Simulation summary

RPBE//rev-vdW-DF2 predicts that the reaction SiH4* → SiH3* + H* on Mo(110) precovered with 6.2 Br per nm² (1.12 nm² cell) (remark: an adsorbed state may be short-lived; it may split as it lands) has an activation barrier from the adsorbed reactant of 0.08 eV.

RPBE//rev-vdW-DF2 gives the surface reaction Al(N(CH3)2)3Cl(ads) → Al(N(CH3)2)2Cl(ads) + N(CH3)2(ads) on RhAl(110) with mixed Al/Rh termination (remark: the barrier may be too low, as DFT didn't follow the whole path) an activation barrier from the adsorbed reactant of 0.81 eV.